Simulation summary

## Cd3LiRbO4 (space group Cm)
DFT (PBEsol) results
average electron effective mass: 0.21 m0

## MoTaSiC3 (space group P3m1)
optB88-vdW results
formation energy: 0.12 eV atom⁻¹

## SnY3Mg2 (space group P-3m1)
r2SCAN meta-GGA results
volume: 26.8 Å³/atom

## PtGe2 (space group Fm-3m)
r2SCAN meta-GGA results
remark: without LO-TO splitting
highest phonon wavenumber at q = 0 (without LO–TO splitting): 169 cm-1

## Sc2CF2 (space group P-3m1)
DFT (PBEsol) results
remark: doubtful
orientationally averaged effective hole mass (harmonic average): 1.055 m0

## antiperovskite InTi3N, (001)-plane biaxial strain: -2%
DFT (PBEsol) results
remark: without LO-TO splitting
highest phonon wavenumber at q = 0 (without LO–TO splitting): 651 cm-1

## AlLuK2O4 (space group P2/m)
MACE-MPA-0+D3(BJ) (machine-learned potential) results
modulus of rigidity (Hill average): 60.22 GPa
E_VRH: 151.8 GPa
isotropic Poisson ratio (VRH): 0.260
longitudinal sound speed in the polycrystalline material: 5.883 km s⁻¹
transverse elastic wave velocity in the polycrystal: 3.349 km s⁻¹
Debye temperature (elastic): 467.7 K

## ZnZrMg (space group P4/nmm), (001)-plane biaxial strain: +2.4%
HSE12s results
calculated band gap Eg: 0.00 eV

## TiNa2F6 (space group P-62m)
DFT (PBEsol) results
calculated band gap Eg: 3.93 eV

## CdLuPO (space group R-3m), same cell size and shape as LuZnPO
r2SCAN meta-GGA results
calculated band gap Eg: 0.80 eV

## Al2ZnSiN4 (space group I-42m), same cell size and shape as ZnAl2GeN4
PET-MAD-S 1.6 (machine-learned potential) results
min. optical phonon freq. at Γ (imag. as negative): 209.6 cm-1

## Bi2RuLiO6 (space group R3)
SevenNet-l3i5 (machine-learned potential) results
remark: not the ground state
min. optical phonon freq. at Γ (imag. as negative): 77.07 cm-1

## MgCrO4 (space group Cmcm)
DFT (PBEsol) results
formation energy: -2.21 eV atom⁻¹
observed: MgCrO4 (phase not stated): formation enthalpy = -321.1 kcal/mol (298 K)

## Cu2PtMg (space group P4/mmm)
TM results
DOS within ~0.2 eV of EF: 0.210 states/eV per atom
average band velocity magnitude at EF: 8.508 10⁵ m/s

## Ge3Ga3Sb3SeS2 (space group P31m), -2% uniaxial deformation along [11-20]
r2SCAN+D3(BJ) results
min. optical phonon freq. at Γ (imag. as negative): 55.59 cm-1

## RuCrZrMo (space group P4mm)
DFT (PBEsol) results
DOS within ~0.2 eV of EF: 0.505 states/eV per atom
average band velocity magnitude at EF: 3.257 10⁵ m/s
modulus of rigidity (Hill average): 77.48 GPa
E_VRH: 208.2 GPa
elastic stiffness constant C11: 388.7 GPa
elastic stiffness constant C12: 134.3 GPa